DFT results

AgNi4Zr (space group F-43m, cubic), neutral vacant zirconium site, supercell of 24 atoms; r2SCAN; D(E) averaged from about 0.4 eV below to about 0.4 eV above E_F 0.876 states/eV per atom; spin polarization around the Fermi energy -40.00 %; total spin magnetic moment of the cell 5.42 Bohr magnetons; maximum atom-resolved spin moment 0.410 Bohr magnetons
KGeH3 (potassium germyl) (space group P21/m, monoclinic); HSE06; lattice parameter along the a axis 4.827 angstrom; cell parameter along the b axis 5.454 angstrom; unit-cell edge length c 7.001 angstrom
C4HfSiTi2 (space group P3m1, trigonal); PET-MAD-S 1.6 (machine-learned potential); bulk modulus 164 GPa
Bi2S2Se (space group Immm, orthorhombic), (010) facet, film 11.1 angstroms in thickness; HSE06; calculated bandgap 1.57 eV
HfTi2O (space group Cmmm), (100) surface, 11.4 Å film; PBEsol; surface formation energy 2.06 J m-2
FeGeY (space group I4/mmm, tetragonal), (100) facet, film 8.0 angstroms in thickness; r2SCAN (remark: doubtful: it includes the strain energy of another functional's geometry); surface formation energy 1.47 J m-2
Al2Ni2Y (space group I4/mmm, tetragonal), (100) facet, film 5.9 angstroms in thickness; r2SCAN; mean nearest-neighbour distance 2.472 angstrom; distance between the top and bottom atomic planes of the slab 3.945 angstrom; shortest interatomic contact 2.297 angstrom
Ba2S6SiSn (space group C2, monoclinic); r2SCAN; hole effective mass m_h* harmonically averaged over directions 1.338 m_0; median of the energy distribution of optical transitions 6.636 eV
Co2Ni3Pt2 (space group C2/m, monoclinic); r2SCAN; D(E) averaged from about 0.2 eV below to about 0.2 eV above E_F 0.802 states/eV per atom; spin polarization around the Fermi energy -66.54 %; polycrystalline shear modulus in the Voigt-Reuss-Hill approximation 93.87 GPa; aggregate Young's modulus Y (VRH) 246.9 GPa; maximum atom-resolved spin moment 2.086 Bohr magnetons; ν_H 0.315
AgCl5K4 (space group I4, tetragonal), (100) facet, film 14.3 angstroms in thickness; PBEsol+D3(BJ); calculated bandgap 2.81 eV
HfFe2Al (space group P4/mmm); BEEF-vdW; elastic tensor component C13 114.5 GPa; elastic tensor component C33 243.7 GPa; elastic tensor component C44 92.83 GPa; maximum atom-resolved spin moment 0.518 Bohr magnetons; ν_H 0.274
SiC (silicon carbide) (space group P42/mnm, tetragonal); HSE06; electron band mass 0.35 m_0 [expt.: SiC (alpha, wurtzite, P63mc): electron mass 0.6 m_e (300 K)]
Al3As3InSb (space group Pm, monoclinic), substitutional zinc on the aluminum site (next to 4 As), 1/12 substitution; PBEsol; substitutional energy 0.86 eV
NiNb2S4Se2 (space group C2/m), sheet, 2 layers; HSE06+D3(BJ); calculated bandgap 0.00 eV
Pb3TeZr5 (space group P63/mcm, hexagonal), substitutional titanium on the zirconium site (8-fold site), 1/20 substitution; HSE06; D(E) averaged from about 0.4 eV below to about 0.4 eV above E_F 0.359 states/eV per atom
Ge3Ti5 (space group P63/mcm, hexagonal), substitutional lead on the germanium site, 1/12 substitution; HSE06; D(E) averaged from about 0.4 eV below to about 0.4 eV above E_F 0.445 states/eV per atom
Au3GeSn4Sr2 (space group P-4m2, tetragonal), neutral interstitial tin, 30-atom simulation cell, with respect to the elemental phases; HSE06 (remark: doubtful: it includes the strain energy of another functional's geometry); formation energy 3.04 eV
CuS8Sc4Y (space group R3m, rhombohedral), neutral vacant sulfur site (next to 4 Sc), supercell of 28 atoms; HSE06; calculated width of the largest electronic gap close to E_F 1.243 eV; calculated E_LUMO − E_HOMO 0.749 eV
SnGe2N4 (space group Fd-3m), neutral Ge vacancy, 28-atom cell, from the pure elements; LDA (remark: doubtful: it includes the strain energy of another functional's geometry); formation energy 8.52 eV
C2TaZr (space group R-3m, rhombohedral); LDA; D(E) averaged from about 0.4 eV below to about 0.4 eV above E_F 0.275 states/eV per atom
Co7Fe (space group P-6m2, hexagonal), substitutional aluminum on the cobalt site (site 3 of 4), 14.3% Al doping; r2SCAN; lattice parameter along the a axis 2.530 angstrom; unit-cell edge length c 16.28 angstrom; mean dopant-site bond length (CN = 12) 2.532 angstrom; atomic volume change ΔΩ/Ω_0 4.270 %
Fe7Ir (space group I4/mmm), neutral Fe vacancy (site 3 of 3), 32-atom cell, Ir-rich; r2SCAN; formation energy 2.12 eV
AsCuGa2Se2 (space group Cmc21, orthorhombic), (010) facet, film 10.3 angstroms in thickness; HSE06; calculated min. direct gap 1.639 eV
Hf2Pt2S3Se5, substitutional tellurium on the sulfur site (site 1 of 3) in a sheet, 1/9 substitution; r2SCAN; VBM depth below vacuum 5.89 eV
C3Si2 (space group Cm, monoclinic), substitutional germanium on the carbon site (site 6 of 6), 1/30 substitution; HSE06; lattice parameter along the a axis 10.15 angstrom; cell parameter along the b axis 3.005 angstrom; unit-cell edge length c 7.394 angstrom; mean dopant-site bond length (CN = 4) 2.044 angstrom; atomic volume change ΔΩ/Ω_0 2.707 %
MgSc3Ru2 (space group P4/mmm), Ir substituting for Ru, 1 in 8; r2SCAN+rVV10; D(E) averaged from about 0.4 eV below to about 0.4 eV above E_F 0.491 states/eV per atom
NTi3Zn3 (space group Fd-3m, cubic), substitutional indium on the zinc site (6-fold site), 1/12 substitution; HSE12s; D(E) averaged from about 0.4 eV below to about 0.4 eV above E_F 0.512 states/eV per atom
Fe3CoNi6 (space group P21/m), (010) surface, 4.0 Å film; r2SCAN+rVV10; work function Φ 5.02 eV
SrPdNiGa5 (space group Imm2), (010) surface, 7.1 Å film; r2SCAN; D(E) averaged from about 0.2 eV below to about 0.2 eV above E_F 0.500 states/eV per atom
VCrRu10 (space group P1); MACE-MPA-0 (machine-learned potential); polycrystalline shear wave velocity 3.747 km s⁻¹; θ_D^el 519.0 K
Zr5AgIn3 (space group P63/mcm), neutral In-on-Ag antisite, 36-atom cell; LDA; D(E) averaged from about 0.4 eV below to about 0.4 eV above E_F 0.944 states/eV per atom
Bi5SbSe3Te6, neutral Te vacancy (site 5 of 6) in a sheet, 30-atom cell; mTASK (remark: doubtful); VBM depth below vacuum 4.58 eV